Calculated properties

Calculations on the transition state in the aqueous cleavage of Ge-Si in the GeH2(SiH3)-SiH3 model cluster of SiGe by the HF2⁻ ion (1 further explicit water, etchant at 1 mol/L, direct path with no adduct; at this point: Si-F forms, Ge-F forms, Ge-Si breaks and H transfer) with ωB97M-V/SMD//B3LYP-D4 yield a Ge-Si Wiberg bond order (bond to the leaving group) of 0.10, an intrinsic atomic orbital charge on the central Ge of 0.66 e, an intrinsic atomic orbital charge on the leaving Si of -0.01 e and a Ge-F Wiberg bond order (forming bond) of 0.52.
Calculations on the first TS of the aqueous Ge(OH)F2-SiH3 + HF reaction (Ge-Si bond breaking, cluster model of SiGe) (3 further explicit waters, etchant at 1 mol/L, associative path; at this point: Ge-F forms and H transfer) with ωB97M-V/SMD//B3LYP-D4 yield a Ge-Si Wiberg bond order (bond to the leaving group) of 0.90, an intrinsic atomic orbital charge on the central Ge of 1.41 e, an intrinsic atomic orbital charge on the leaving Si of 0.48 e and a Ge-F Wiberg bond order (forming bond) of 0.14.
With ωB97M-V/SMD//B3LYP-D4, we obtain for the first transition state in the aqueous cleavage of the Ge-Si bond of GeH2(SiH3)-SiH3 (a cluster model of SiGe) by HF with H3O⁺ (3 further explicit waters, etchant at 1 mol/L, its parts already together, dissociative path; at this point: Ge-Si breaks and 2 H transfers) a Ge-Si Wiberg bond order (bond to the leaving group) of 0.47, an intrinsic atomic orbital charge on the central Ge of 0.27 e and an intrinsic atomic orbital charge on the leaving Si of 0.63 e.